zinc-blende GaP in F-43m, Li on Ga's site, charge -1, spin 1/2, about C3v symmetry, nucleus: Ga with 4 P at 2.31 to 2.38 Å, 4.6 Å from the atom with the most spin, mean of 6 alike | HSE06 (remark: the isotropic part lacks core polarization) | smallest-magnitude principal value of the ⁶⁹Ga hyperfine tensor: -7.38 MHz | intermediate-magnitude principal value of the ⁶⁹Ga hyperfine tensor: -7.69 MHz | gallium-69 hyperfine parameter along the principal axis of strongest coupling: -8.10 MHz
Si(100)-(2×1):Cl with one Cl per dimer Si atom, one impact of a neutral 5 eV Cl atom, θi = 0°, b = 1.91 Å from Si at −1.2 Å and 0.14 Å from Si at −2.5 Å relative to the top, T_slab = 0 K, depth positive below the host's top atom and negative above | r²SCAN molecular dynamics (remark: one trajectory, not a mean) | instantaneous separation r between the projectile and its nearest neighbour at 299.7 fs: 2.15 angstrom
gaseous CrCp(NH2), name: amido(cyclopentadienyl)chromium | ωB97M-V//ωB97X-D3(BJ) | energy of the optimised cation relative to the vertically ionised molecule: -0.41 eV
MgO in Fm-3m, N on O's site next to Ti on Mg's site, charge +2, spin 1/2, about C2v symmetry, nucleus: O with 6 Mg at 2.05 to 2.11 Å, 3.05 Å from the atom with the most spin, mean of 4 alike | DD-PBE0 on HSE06 geometries | isotropic ¹⁷O HFCC: -0.32 MHz | A_dip(¹⁷O) (A∥ = A_iso + 2A_dip): -1.25 MHz | quadrupolar coupling constant χ of oxygen-17: 0.17 MHz | net spin within the atom's Voronoi cell: 0.005 electrons
a single W adatom on Mo(110) under 1.5% of biaxial tension | RPBE (remark: the same calculation in r2SCAN+rVV10 missed its lab check on metal adatoms) | E_ads (vs. isolated atom, negative = bound): -6.122 eV
B substituting for Si at the metastable form of the coincidence interface of Si-terminated NiSi2(111) with O-terminated α-quartz SiO2(0001), 1 solute per 0.88 nm², 7:4 surface unit cell match, twist angle 19.1°, SiO2 strain 2.4% and 2.4% | r2SCAN (remark: not checked against measurements; an idealized interface, with no sites tried inside the SiO2; the partner has distorted; the clean interface may be only metastable) | E_seg,min (from a substitutional site in bulk NiSi2, negative if bound): -1.05 eV
elementary step Al(CH3)3* → Al(CH3)2* + CH3* on the Al-terminated D0₂₃-ZrAl3(110) slab | optB88-vdW//rev-vdW-DF2 (remark: the same calculation in rev-vdW-DF2 missed its lab check; it probably has a faster way to split; further bonds break past the saddle; the top lies below the separated reactants or products) | ETS − EIS, with the adsorbed reactant as initial state: 0.01 eV | apparent activation energy relative to the gas-phase reactant: -1.16 eV
cubic diindium trioxide, complex of substitutional Zn on the In site and substitutional Zr on the In site (Zn_In–Zr_In), charge +1, spin 1/2, on the In site with 6 O at a mean 2.19 Å and the In site with 6 O at a mean 2.19 Å, about C1 symmetry, nucleus: Zr with 6 O at 2.06 to 2.19 Å, part of the defect, 6.17 Å from the atom with the most spin | HSE06 | quadrupolar coupling constant of ⁹¹Zr: 32.9 MHz | electric field gradient asymmetry parameter: 0.27 | net spin within the atom's Voronoi cell: 0.000 electrons
isolated C adatom on the bare NiAl(110) surface | r²SCAN+rVV10 | nearest-neighbour distance to Ni at the saddle point for the most facile hop: 1.72 angstrom | vertical distance above the clean surface's outermost atom at the saddle of the minimum-barrier hop: 0.86 angstrom | net Bader charge at the saddle point of the lowest-energy hopping path: -1.55 e | unsigned Hirshfeld spin moment of the adatom in the transition state for the easiest hop: 0.00 μ_B
NiCl2 + HBr → NiBrCl + HCl (gas-phase protonolysis) | PBE0-D3(BJ)//ωB97X-D3(BJ) (remark: the same calculation in ωB97M-V missed its lab check on transition metals' reaction enthalpies) | 298 K reaction enthalpy: -14.5 kJ/mol
Ru at the Σ3 (111)[1-10] symmetric tilt grain boundary in fcc Ir, substituting for Ir on the boundary plane, one solute atom per 0.77 nm² | r2SCAN (remark: this method missed its lab check) | segregation energy from substitutional solution in bulk iridium (negative when the solute is bound): -0.04 eV
the gas-phase ligand exchange ReCl5 + Zn(C2H5)2 → Re(C2H5)Cl4 + Zn(C2H5)Cl | ωB97X-D3(BJ) (ωB97X-V for some structures) | entropy of reaction at 298 K and 1 bar: -1.0 J/(mol K) | vibrational zero-point term in ΔrH: 2.2 kJ/mol